DFT results

With SevenNet-l3i5 (machine-learned potential), we obtain for trigonal Sn2CGe [P3m1, trigonal] an E_form of 0.61 eV/atom.

With PBEsol, we obtain for HfSSe [P3m1] (remark: doubtful: it includes the strain energy of another functional's geometry) an E_form of -1.46 eV/atom.

With PBEsol, we obtain for orthorhombic Fe4Pt5Ni7 [Cmm2, orthorhombic] an E_form of -0.14 eV/atom.

With PET-MAD-S 1.6 (machine-learned potential), we obtain for orthorhombic KCuS2 [Cmcm, orthorhombic] an E_form of -0.68 eV/atom.

Calculations on SiSbAsO7 [P63] with PBEsol yield an E_form of -1.37 eV/atom.

Calculations on trigonal ordered Mg0.5Zn4.5SnO6 [P31m, trigonal] with LDA (remark: doubtful: it includes the strain energy of another functional's geometry) yield an E_form of -1.57 eV/atom.

With PBE, we obtain for orthorhombic RuGeS [Pmn21, orthorhombic] an E_form of -0.41 eV/atom.

Calculations on rhombohedral Sr2Pt3O8 [R-3m, rhombohedral] with WC yield an E_form of -1.50 eV/atom.

With PBE+D3(BJ), we obtain for monoclinic zirconium tetrachloride (ZrCl4) [P2/c, monoclinic] an E_form of -1.95 eV/atom. When it is measured, the formation enthalpy is -233 kcal/mol (298 K).

With PBE+D3(BJ), we obtain for SnPbSi2CGe3 [Pm] (remark: doubtful: it includes the strain energy of another functional's geometry) an E_form of 0.38 eV/atom.

With PET-OMat-S (machine-learned potential), we obtain for Ni3Cu2Al5 [P4/mmm] an E_form of -0.49 eV/atom.

With PBE, we obtain for tetragonal ordered In0.75Al0.25P [I-42m, tetragonal] an E_form of -0.33 eV/atom.